Simulation summary

Task: estimate the PBEsol on HSE06 geometries result for a nearest-neighbor La_Zr–Sc_Zr pair in m-ZrO₂ (charge -1, spin 1/2, about C1 symmetry, nucleus: Zr with 7 O at 2.03 to 2.35 Å, 3.84 Å from the atom with the most spin) (remark: this charge is never the stable one; the isotropic part is numerically unsure by about 3 MHz; the isotropic part lacks core polarization).
Answer: isotropic ⁹¹Zr hyperfine coupling a -0.39 MHz